Simulation summary

Ge-substituted beta-Ga2O3 (C2/m, Ga-site fraction 1.67%, dopant concentration 6.3×10²⁰ cm⁻³), periodic array of neutral dopants, site beside 4 O, at the undoped r2SCAN lattice, site symmetry m, no spin-orbit coupling by TASK on r²SCAN geometries (remark: the same calculation in HSE06 missed its lab check; another form is close in energy, and other methods may prefer it) => electron optical effective mass along a from the rigid bands of the pristine host at equal carrier density 0.421 m_0, optical mass for E ∥ b in the rigid-band model of the undoped crystal at matched electron density 0.403 m_0, optical mass m*_opt normal to the ab plane (undoped host, rigid bands, same electron concentration) 0.396 m_0
β-Ga2O3 (C2/m) with Hf on 2.5% of the Ga sites (9.5×10²⁰ cm⁻³), periodic array of neutral dopants, site beside 6 O, at the undoped r2SCAN lattice, no spin-orbit coupling by TASK on r²SCAN geometries (remark: the same calculation in HSE06 missed its lab check) => electron optical effective mass along a from the rigid bands of the pristine host at equal carrier density 0.456 m_0, optical mass for E ∥ b in the rigid-band model of the undoped crystal at matched electron density 0.433 m_0, optical mass m*_opt normal to the ab plane (undoped host, rigid bands, same electron concentration) 0.427 m_0